Computed values

When BaSiF6 (R-3m) is measured, the formation enthalpy is -2894 kJ/mol (298 K).
Task: estimate the PBEsol+D3 result for BaSiF<sub>6</sub> (Fm-3m, #225).
Answer: ΔE<sub>f</sub> -3.53 eV per atom